r2SCAN gives Te (space group P3121) a crystal density of 5.82 g/cc, an E_compound − E_competing phases of 0 meV atom⁻¹ and a cohesive energy (E_coh) of 2.27 eV atom⁻¹. As measured, Te (P3121) has a density of 6.24 g/cm³ (hexagonal-rhombohedral, 293 K) and a cohesive energy of 47 kcal/mol. r2SCAN+rVV10 predicts that Ca2Ag5Zn5 (space group Cmmm) has a crystal density of 6.98 g/cc, an E_compound − E_competing phases of 19 meV atom⁻¹, a cohesive energy (E_coh) of 2.59 eV atom⁻¹ and a N(EF) of 0.37 per eV per atom. r2SCAN gives triclinic IrGa7Cu8O16 (space group P1) a crystal density of 6.29 g/cc, an E_compound − E_competing phases of 211 meV atom⁻¹ and a cohesive energy (E_coh) of 4.44 eV atom⁻¹. r2SCAN gives tetragonal PdLa5Se4 (space group I4/m) a crystal density of 6.49 g/cc, an E_compound − E_competing phases of 27 meV atom⁻¹, a cohesive energy (E_coh) of 5.33 eV atom⁻¹ and a N(EF) of 0.73 per eV per atom.